{"formula": "Mo₃Te₄", "sg": "R3̄", "case": "-1.6% biaxial strain in the (11-20) plane", "xc": "PET-MAD-S 1.6 (machine-learned potential)", "energy relative to the unstrained structure [meV per atom]": 2.264, "mean biaxial stress (tension positive) [GPa]": -0.909}
{"formula": "MnIr₂Ga", "sg": "Fm3̄m", "xc": "r2SCAN", "bulk modulus B [GPa]": 238}
{"formula": "LiLu₂RuO₆", "sg": "C2/m", "case": "on the lattice of LiLa2RuO6", "xc": "HSE06", "net magnetic moment μ [Bohr magnetons per atom]": 0.3}
{"formula": "MoCrIr₆", "sg": "P4/mmm", "case": "-4.5% uniaxial strain along [100]", "xc": "PBEsol", "lattice constant c [Å]": 3.886, "theoretical density [g/cm³]": 19.92, "average nearest-neighbour interatomic distance [Å]": 2.572, "minimum distance from Mo to its nearest neighbors [Å]": 2.579, "longest Mo–neighbour distance in the first coordination sphere [Å]": 2.707, "mean transverse normal strain [%]": 1.009}
{"formula": "KLaSn₂O₆", "sg": "P4/mmm", "case": "+2.4% uniaxial strain along [100]", "xc": "MACE-MPA-0 (machine-learned potential)", "atomic volume [Å³/atom]": 14}
{"formula": "Co₂NiAl₅", "sg": "R3̄m", "xc": "MACE-MPA-0 (machine-learned potential)", "lowest zone-center optical phonon frequency (negative if imaginary) [cm-1]": 58.32}
{"formula": "IrCo₂", "sg": "P3̄m1", "case": "+0.8% biaxial strain in the (0001) plane", "xc": "PBEsol", "electronic density of states near the Fermi level (within about 0.4 eV) [states/eV per atom]": 1.243, "highest spin moment of any atom [Bohr magnetons]": 1.636, "energy relative to the unstrained structure [meV per atom]": 2.836, "mean biaxial stress (tension positive) [GPa]": 4.983}
{"formula": "Cu2InAlSe4", "sg": "Fmm2", "xc": "SCAN", "calculated band gap Eg [eV]": 0.4}
{"formula": "CrMoRu6", "sg": "P-6m2", "case": "+2% uniaxial strain along [11-20]", "xc": "PBEsol", "electronic density of states near the Fermi level (within about 0.2 eV) [states/eV per atom]": 1.071, "energy relative to the unstrained structure [meV per atom]": 7.246, "uniaxial stress σ (positive in tension) [GPa]": 8.265}
{"formula": "Pt4Cu3", "sg": "I4/mmm", "xc": "EAM (force field)", "remark": "without LO-TO splitting", "highest Γ-point phonon frequency [cm-1]": 246}
{"formula": "VMn₃Pd₁₂", "sg": "P4/mmm", "xc": "SevenNet-0 (machine-learned potential)", "E_form [eV per atom]": -0.2}
{"formula": "SeOCl₂", "sg": "P2₁/m", "case": "at 2 GPa", "xc": "r2SCAN+rVV10", "calculated direct band gap [eV]": 3.285}
{"formula": "Ge₂MnSe₄", "sg": "C2/m", "case": "spins parallel", "xc": "rev-vdW-DF2", "net magnetic moment μ [Bohr magnetons per atom]": 0.4}
{"formula": "LaScPtFeZn₄", "sg": "Amm2", "xc": "HSE06", "electronic density of states near the Fermi level (within about 0.2 eV) [states/eV per atom]": 0.405, "spin polarization around the Fermi energy [%]": -1.25, "highest spin moment of any atom [Bohr magnetons]": 3.007}
{"formula": "NbW₂Pt₂Al₄", "sg": "C222", "case": "at 8 GPa", "xc": "OFR2", "remark": "doubtful: the average over energy may be far from the value at the Fermi level itself, and can even change the other way", "electronic density of states near the Fermi level (within about 0.2 eV) [states/eV per atom]": 0.665}
{"formula": "MgMn2Hg2Te5", "sg": "Cm", "xc": "PET-OMat-S (machine-learned potential)", "remark": "without LO-TO splitting", "highest Γ-point phonon frequency [cm-1]": 240}